According to optB88-vdW, the AsFe2Ni (100) surface (I-4) (slab thickness = 9.1 Å) (remark: doubtful: it includes the strain energy of another functional's geometry) has an E_surf of 1.54 J m⁻².

According to DFT-r2SCAN, the Au6Pd2Ta (001) surface (C2/m) (slab thickness = 12.2 Å) has an E_surf of 1.18 J m⁻².

According to SevenNet-0 (machine-learned potential), the MgN2V (10-10) surface (R-3m) (slab thickness = 5.0 Å) has an E_surf of 1.46 J m⁻².

According to DFT-PBEsol, the (110) surface of MgSc2In (Pmmm) (10.3 Å film) has an E_surf of 1.19 J m⁻².

At the PET-MAD-S 1.6 (machine-learned potential) level, the Ag2Al6Ga (100) surface (C2/m) (slab thickness = 8.5 Å) (remark: doubtful) shows an E_surf of 1.10 J m⁻².

According to BLYP, the CdCo2F6 (10-11) surface (P-31m) (slab thickness = 13.2 Å) (remark: doubtful: it includes the strain energy of another functional's geometry) has an E_surf of 0.39 J m⁻².

At the MS-PBEl level, the Ba2CuO3 (100) surface (Immm) (slab thickness = 3.8 Å) (remark: doubtful: it includes the strain energy of another functional's geometry) shows an E_surf of 0.54 J m⁻².

At the DFT-PBEsol level, the AgSe2Y (10-10) surface (P-3m1) (slab thickness = 13.9 Å) shows an E_surf of 0.62 J m⁻².

At the DFT-PBEsol level, the BaSr2Zn4 (100) surface (Immm) (slab thickness = 4.4 Å) shows an E_surf of 0.59 J m⁻².

According to DFT-PBEsol, the Al3PdZr2 (10-10) surface (P63/mmc) (slab thickness = 9.2 Å) has an E_surf of 1.82 J m⁻².

According to r2SCAN+rVV10, the MgN6Sc5 (010) surface (C2/m) (slab thickness = 4.7 Å) has an E_surf of 3.47 J m⁻².

According to PET-OMAD-S (machine-learned potential), the Bi2HgSn (110) surface (Fm-3m) (slab thickness = 10.8 Å) has an E_surf of 0.33 J m⁻².